* carbon dioxide-I: HSE06 calculated band gap 8.63 eV